Simulation summary

formula	space group	case	method	remark	result
the third transition state in the aqueous cleavage of the Si-O bond of SiH-O at a corner of the cage Si4O6, whose other corners bear H (a cluster model of hydrogen silsesquioxane) by water (helped by H3PO4)	-	3 further explicit waters, etchant at 1 mol/L, associative path; at this point: Si-O breaks	ωB97M-V/SMD//B3LYP-D4	-	Wiberg bond order between the central Si and the leaving O 0.56; charge of the central Si in Knizia's intrinsic atomic orbital scheme 1.58 e; net atomic charge of the leaving O from IAO population analysis -1.01 e
α-quartz silicon dioxide	-	carbon–carbon defect pair (C_{Si}–C_{O}), charge -1, spin 1/2, about C1 symmetry, nucleus: O with 2 Si at 1.58 to 1.65 Å, 2.66 Å from the atom with the most spin	r²SCAN on HSE06 geometries	this charge is never the stable one	oxygen-17 quadrupole coupling constant (QCC) -5.63 MHz; atomic spin population (Voronoi partitioning) 0.017 electrons
amorphous In-Ga-Zn-O (In:Ga:Zn = 2:2:1)	-	O atom (bonded to 1 In, 1 Ga and 2 Zn; 3.49 Å from the defect) at interstitial H (charge +1; as a hydroxyl; nearest metals Ga at 2.3 Å, Ga at 2.5 Å, Ga at 2.5 Å, In at 2.6 Å and Zn at 3.0 Å)	r2SCAN	such values missed their lab check; a learned potential made the glass	¹⁷O C_Q 2.73 MHz; quadrupolar asymmetry 0.81
Ir-for-Mo substitution in a freestanding 2H-phase MoSe2 monolayer	-	-	rev-vdW-DF2	-	ground-state charge for electron chemical potential at midgap 0.00 e
non-crystalline InGaZnO4	-	Ga atom (bonded to 5 O; 3.96 Å from the defect) at interstitial H (charge +1; as a hydroxyl; nearest metals In at 2.5 Å, Ga at 2.6 Å, Ga at 2.7 Å, Zn at 2.7 Å and In at 3.0 Å)	LAK on r²SCAN geometries	such values missed their lab check; a learned potential made the glass	⁷¹Ga quadrupole coupling C_Q (eQV_zz/h) -10.8 MHz
reaction Al(EtCp)I2* → AlI2* + (EtCp)* on Al/Co-terminated CoAl(110)	-	-	rev-vdW-DF2	this method puts whole depositions too far uphill; a bond is so stretched that an adsorbate may be little more than its pieces	ΔE_rxn (species adsorbed separately) 0.18 eV
the gas-phase dissociation TeCl4⁺ → TeCl3 + Cl⁺	-	-	ωB97M-V//ωB97X-D3(BJ)	not checked against measurements	dissociation energy at 0 K 5.47 eV
gaseous Mo(OMe)	-	name: methoxomolybdenum	ωB97X-D3(BJ)	-	Mo partial atomic charge (Hirshfeld) 0.28 e; Hirshfeld charge on the methoxy ligand -0.28 e; Hirshfeld spin population on the Mo atom 4.82; integrated spin density on the MeO moiety (Hirshfeld partitioning) 0.18
gas-phase reaction LaCp3 → LaCp2 + Cp	-	-	PBE0-D3(BJ)	not checked against measurements	bond strength as the dissociation enthalpy at T = 298 K 404.8 kJ/mol; ΔS(298 K, 1 bar) for the reaction 201 J/(mol K)
molybdenum (Mo)	Im-3m, cubic	freestanding 0.18-nm-thick (111)-oriented thin film, 2 ML, T = 300 K, I ∥ [1-21]	r2SCAN	not checked against measurements; magnetic here, unlike the bulk, perhaps spuriously; gapped, so only thermal carriers conduct and the value is very unsure	ballistic electrical conductance per unit transverse length 0.000 G₀/nm; Sharvin conductance per unit area 0.000 ×10¹⁵ S/m²; ratio of ballistic conductance per cross-sectional area to that of the bulk 0.000; conductivity normalised by its bulk value at the same constant τ 0.000
tungsten (W)	Im-3m, cubic	surface step with line direction [1-10] on the (110) plane, unreconstructed, monatomic step, from vicinal (9 9 -2), terrace width 14.2 Å	LDA on rescaled PBEsol geometries	the same calculation in r2SCAN+rVV10 missed its lab check	step formation energy E_step per unit cell along the step 1058 meV; step formation energy β per unit length 238.2 meV/Å
amorphous In-Ga-Zn oxide (In:Ga:Zn = 2:1:3)	-	In atom (with a share of the trapped electrons; neighbours O at 2.17, 2.20, 2.38 and 2.52 Å; nearest metal Zn at 2.80 Å; 1.74 Å from the defect) at an O vacancy (charge 0; the missing O was bonded to 1 In, 1 Ga and 2 Zn; nearest metals Zn at 1.7 Å, In at 1.7 Å, Ga at 2.0 Å, Zn at 2.4 Å and Zn at 3.5 Å)	r²SCAN ΔSCF	not checked against measurements; a learned potential made the glass; it may ionize in a larger cell; includes a lasting rearrangement of the glass	XPS chemical shift ΔE_b of the In 3d level relative to its mean in the defect-free film -0.47 eV
a-InZnO (In:Zn = 1:3)	-	mean spectrum of 8 random O atoms, defect-free, melt-quenched sample 2, broadened by 1 eV, energy scale aligned to the experimental peak of ZnO	r²SCAN with half a core hole	not checked against measurements; a learned potential made the glass	maximum cross-section σ_max of the 1st of 2 O K-edge absorption peaks 0.95 Mb; σ_abs at O K-edge peak 2 of 2 0.96 Mb
SiGe:Al (F-43m, N_Al = 8.7×10²⁰ cm⁻³, 3.7% of Ge sites)	-	ordered alloy, periodic dopants in charge state q = 0, undoped lattice parameters from r2SCAN, w/o SOC	r2SCAN	not checked against measurements	cell volume times rms matrix element of the dopant potential between valence states separated by 0.65 Å⁻¹ and lying 0.43 eV from the band edge 42 eV Å³
aluminum-doped tetragonal HfO2 (space group P42/nmc) with Al on 12.5% of its cation sites and compensating vacancies on 3.12% of its O sites	-	in-plane cell vectors of the polar phase's (111) plane scaled by 0% biaxial strain, own orientation of lowest energy, one special quasi-random Hf28Al4O62 cell	r²SCAN+rVV10	not checked against measurements; the tetragonal cell is distorted, and is tetragonal only on average	short lattice constant of the pseudocubic cell 5.022 Å; middle pseudocubic lattice parameter 5.076 Å; longest pseudocubic lattice parameter 5.174 Å
Si(001) 2×1 surface without co-adsorbates	-	reaction SiH2Cl* → SiH2* + Cl* (decomposition of an adsorbed fragment; the group's Cl moves to a surface Si atom that is three or more bonds from its site, and its Si atom bonds to a surface Si atom that is two bonds from its site) at the two atoms of one dimer (Ge-SiH2Cl and Ge-Cl), A = 2.36 nm² per surface cell	r²SCAN+rVV10	not checked against measurements; a state with two lone dangling bonds may have a lower, spin-polarized form	reaction energy, E(products) − E(reactants) -0.71 eV
amorphous In-Ga-Zn-O (In:Ga:Zn = 1:1:4)	-	O atom (of a hydroxyl; neighbours Zn at 2.02 Å (which has 4 O), Zn at 2.09 Å (4 O), In at 2.27 Å (5 O); H at 0.982 Å; 0.98 Å from the defect) at an O vacancy holding two H (charge +2; as one H on metal and a hydroxyl; the missing O was bonded to 1 In and 3 Zn; nearest metals Zn at 1.9 Å, Zn at 2.0 Å, Zn at 2.4 Å, In at 2.6 Å and Ga at 3.1 Å)	HSE06 on r²SCAN geometries	such values missed their lab check; a learned potential made the glass	¹⁷O C_Q -5.48 MHz; quadrupolar asymmetry 0.13
diamond cubic Si	Fd-3m	interstitial Nb, charge 0, spin 1/2, about C3v symmetry, nucleus: Si with 4 Si at 2.36 Å, 5.93 Å from the atom with the most spin, mean of 3 alike	r²SCAN on HSE06 geometries	sensitive to the k-mesh	atomic spin population (Voronoi partitioning) 0.007 electrons
clean Ru(0001) surface	-	reaction [C6H15O3Si]* + HfCp(NMe2)3 → NMe2* + [C6H15O3Si]Hf(C5H5)(NMe2)2* (HfCp(NMe2)3 = (cyclopentadienyl)tris(dimethylamido)hafnium) at a full inhibitor layer of trimethoxy(propyl)silane (bound by Si(nPr)(OMe)3 → SiC6H15O3* + ½ H2; 1.9 per nm²), surface cell area 1.57 nm², p = 10 Pa	transition-state theory on rev-vdW-DF2//r²SCAN+rVV10	not checked against measurements; an unconfirmed saddle; with estimated vibrations	log10 of the forward rate constant from the adsorbed state (s⁻¹) at 250 °C -15.5
HF adsorbed on Si-terminated MnP-type RhSi(011) (axes b < a < c)	-	-	rev-vdW-DF2	this method missed its lab check	E_ad (negative = bound) -0.31 eV
amorphous HfO2 with 6.7 OH/nm²	-	reaction O-H* + HfCp(NMe2)3 → O-Hf(C5H5)(NMe2)2* + HNMe2 (HfCp(NMe2)3 = (cyclopentadienyl)tris(dimethylamido)hafnium) at a full inhibitor layer of ethanethiol (bound by EtSH + OH* → C2H5S* + H2O; 3.3 per nm²), A = 1.19 nm² per cell	rev-vdW-DF2//r²SCAN+rVV10	not checked against measurements; a surface atom is drawn up, over an unknown barrier; one patch of a glass that a learned potential made	ΔE_r for forming the adsorbed products from the non-interacting reactants -0.96 eV; energy of the separated products relative to the separated reactants -0.86 eV
alpha-tungsten diphosphide	-	relaxed using the r2SCAN functional, b the shortest axis and a the longest	PBEsol	-	average Fermi velocity 4.55 ×10⁵ m/s
I⁺ fragment ion production via e⁻ + FeI(CO)3 → Fe(CO)3 + I⁺ + 2e⁻ in the gas phase	-	-	ωB97M-V//ωB97X-D3(BJ)	not checked against measurements; includes a large, rough spin-orbit shift; a ground state's spin is unsure	E_th (thermochemical, 0 K) 12.82 eV
alpha-AlF3	R-3c	interstitial N	r²SCAN with HSE06 band edges	a lower state may be missing; the guest may have taken a host atom's site; an unsure finite-size correction; the host's gap may be too narrow	E(3-/1-) - E_VBM 8.68 eV; E_CBM - E(3-/1-) 1.83 eV
gas-phase reaction ZnH(NEtMe) → Zn + HNEtMe	-	-	ωB97M-V//PBE0-D3(BJ)	not checked against measurements; spin-contaminated	ΔH‡_298K for a single step 258.1 kJ/mol; single-step barrier height in Gibbs free energy at 298 K and 1 bar 257 kJ/mol; single-step barrier height in Gibbs free energy at 500 K and 1 bar 256 kJ/mol; single-step barrier height in Gibbs free energy at 700 K and 1 bar 256 kJ/mol
polar orthorhombic Hf0.5Zr0.5O2 (space group 29) with a cation-site Ti fraction of 6.25%	-	(111) film biaxially strained by +2%, one Hf15Zr15Ti2O64 SQS, P reversal in 32 f.u., lowest path found, path unconstrained	LDA	not checked against measurements	ferroelectric switching barrier 33.3 meV per formula unit
HfO2:Eu (Pca2₁, 12.5% cation-site substitution, 3.12% of O sites vacant for charge balance)	-	0 GPa, Hf28Eu4O62 quasirandom supercell, single configuration	HSE06	not checked against measurements	B_H 197 GPa; shear modulus (Voigt–Reuss–Hill average) 91 GPa
gaseous MoCpBr2	-	name: dibromo(cyclopentadienyl)molybdenum	ωB97M-V without VV10//ωB97X-D3(BJ)	-	μ 6.36 D
the gas-phase reaction TeMe(SiH3) → TeMe + SiH3	-	-	a collision-limit estimate on PBE0-D3(BJ)	not checked against measurements; spin-orbit coupling is treated only roughly	upper limit of log10 k∞ (k∞ in s⁻¹) at 200 °C -10.5; upper limit of log10 k∞ (k∞ in s⁻¹) at 300 °C -5.6; upper limit of log10 k∞ (k∞ in s⁻¹) at 400 °C -2.2
gas-phase reaction Rh(MeCp)(C2H4)2 → Rh(C2H4)2 + MeCp	-	-	PBE0-D3(BJ)	not checked against measurements	bond strength as the dissociation enthalpy at T = 298 K 323.3 kJ/mol; ΔS(298 K, 1 bar) for the reaction 208 J/(mol K)
the gas-phase ion-pair formation e⁻ + C2HCl3 → CCl2⁻ + CHCl⁺ + e⁻	-	parent molecule: trichloroethylene	B2GP-PLYP-D3(BJ)//ωB97X-D3(BJ)	not checked against measurements	E_th (thermochemical, 0 K) 13.28 eV
aluminum arsenide (AlAs)	-	hydrogen interstitial, charge -1, C2v symmetry, local vibrational mode: the 3rd highest of 4, a bend or wag of H across its bonds to Al and Al	RPBE at r²SCAN's lattice	the cell may be too small	harmonic frequency calculated in the 64-atom host supercell with one k-point 779 1/cm